With hybrid DFT (HSE06), we obtain for Be₃BO₄ [P-42m] a volume of 8.0 A^3/atom.

With r2SCAN+rVV10, we obtain for DyAl₂PBr₆ [P3] an E_form of -1.43 eV per atom.

With DFT (r2SCAN), we obtain for CaNiSnN₂ [C2/m] a volume of 13.3 A^3/atom.

With DFT (r2SCAN), we obtain for MgNb₂Si [Cmcm] an E_form of -0.15 eV per atom.

Calculations on CeMnFeB₆ [Imm2] with DFT (r2SCAN) yield a crystal density of 6.36 g/cm^3, an E_hull (compound itself excluded from the hull) of 5 meV atom⁻¹, a cohesive energy per atom of 5.98 eV per atom and a D(E_F) of 0.26 per eV per atom.

Calculations on chalcopyrite ZnGeAs2 [I-42d] with HSEsol yield a net magnetization of 0.00 μ_B/atom.

With a fit to the RPA's screening (on r2SCAN's bands), we obtain for BaSrYTaO₆ [Pc] a reciprocal screening length of 1.40 Å⁻¹.

With DFT (r2SCAN), we obtain for Ca₃AgCoFe₃O₁₂ [R3] an E_form of -1.82 eV per atom.

With r2SCAN+rVV10, we obtain for the (110) surface plane of MgAl₂Se₄ [I-4] a surface energy of 0.72 J/m2.

With r2SCAN+U, we obtain for Sr2NiO4 [R32] a net magnetization of 0.00 μ_B/atom.

Calculations on K₁₆LiCaV₈Mn₆H₄₈ [Fm-3m] with r2SCAN+rVV10 yield a crystal density of 2.49 g/cm^3, an E_hull (compound itself excluded from the hull) of 48 meV atom⁻¹, a cohesive energy per atom of 2.64 eV per atom and a D(E_F) of 0.20 per eV per atom.

With r2SCAN+rVV10, we obtain for Fr₅BiH₂ [Cmmm] a volume of 43.7 A^3/atom.

With r2SCAN+rVV10, we obtain for the (11-21) surface plane of ordered InSb₀.₅As₀.₅ [P3m1] a surface energy of 0.65 J/m2.

Calculations on InGeSb [Pbcn] with r2SCAN+rVV10 yield a volume of 30.3 A^3/atom.

With DFT (r2SCAN), we obtain for MgZn3Se4 [Pmn21] a volume of 23.6 A^3/atom.

With r2SCAN+DMFT at 600 K with a fixed double counting, paramagnetic, we obtain for TiTaFe₄Sn₂ [P4/mmm] (double counting: fixed, bands: r2scan, kelvin: 600) a paramagnetic DMFT band gap of 0.0 eV, a largest long-lived local moment along one axis in paramagnetic DMFT of 0.58 Bohr magnetons and a maximum DMFT instantaneous local moment √⟨m_z²⟩ of 1.75 Bohr magnetons.